Computed values

Task: estimate the r²SCAN+SOC result for TiZr$_{3}$Si$_{4}$ (space group Pm, #6).
Answer: volume 17 Å³ per atom

Q: What does PET-MAD-S 1.6 (machine-learned potential) give for KAgZrF6 (space group P312)?
A: The bulk modulus is 23 GPa.

Task: estimate the HISS result for SnHf$_{2}$S$_{2}$Se$_{4}$ (space group P3m1, #156).
Answer: theoretical smallest direct gap 2.375 eV

Task: estimate the r²SCAN+rVV10 result for Cd2MnCl6 (space group P-31m).
Answer: volume 24 Å³ per atom